crystal  symmetry  case  experiment  method  theoretical minimum direct energy gap [eV]
MgGa2SiN4  I-42m  at 3 GPa  -  HSE  4.504
ScAg5F8  #12  -  -  HSE  2.624
ordered In0.875Al0.125P  #160  -  -  PBE0-1/3  2.720
Ga2O3 (gallium oxide)  #148  in the Al2O3 lattice  unstrained Ga2O3 (β, C2/m): smallest direct gap = 4.9 eV (ARPES)  HSE  6.101